Simulation summary

PBEsol gives Y3Cu2 (Cmmm) a density of states within about 0.2 eV of the Fermi level of 1.008 states/eV per atom, a shear modulus (Hill average) of 22.57 GPa, a Young's modulus (Hill average) of 60.02 GPa, a Drude plasma energy (mean over directions) of 2.782 eV, a resistivity times mean free path, ρλ (mean over directions) of 19.69 10⁻¹⁶ Ω m² and a Poisson's ratio (Hill average) of 0.330. revPBE0 predicts that Ga2AlNP2 (I-4m2) (+3% uniaxial strain along [001]) has a theoretical band gap of 2.01 eV. rVV10 predicts that SnPb₃F₄Br₄ (Cm, monoclinic) has a theoretical band gap of 2.40 eV. PET-OMat-S (machine-learned potential) predicts that ZrVGe (I4/mmm, tetragonal) has a formation energy of -0.67 eV/atom. r2SCAN+D3(BJ)-ATM predicts that SrZnWO₅ (C2/c, monoclinic) has a volume of 13.5 Å³/atom. PBEsol predicts that La₇In (Fm-3m, cubic) (uniaxially strained by +1.5% along [110]) has a density of states within about 0.2 eV of the Fermi level of 1.279 states/eV per atom, an energy relative to the unstrained cell of 0.992 meV/atom and a uniaxial stress, positive in tension of 0.690 GPa. MACE-MPA-0 (machine-learned potential) gives Sr₂RuHgO₆ (C2/m, monoclinic) a formation energy of -1.72 eV/atom. HSE06 gives MgSbS2Cl (C2/m) a volume of 23.1 Å³/atom.